Within r2SCAN meta-GGA, an O atom (bonded to 1 Ga and 2 Zn; 3.75 Å from the defect) at interstitial H (charge +1; as a hydroxyl; nearest metals Zn at 2.4 Å, In at 2.5 Å, Zn at 2.8 Å, Zn at 2.9 Å and Ga at 3.2 Å) in low-density amorphous InGaZnO4 (4.75 g/cm³) (remark: such values missed their lab check; a learned potential made the glass; includes a lasting rearrangement of the glass) is found to have an oxygen-17 quadrupolar coupling C_Q of 4.69 MHz and an electric-field-gradient (EFG) asymmetry η of 0.56.